DFT results

According to DFT (LDA), BaSrH2Br4 (Pm) (remark: doubtful: it includes the strain energy of another functional's geometry) has a ΔE_mix vs. Pm BaHBr2 and Pm SrHBr2 of -1.093 meV/atom.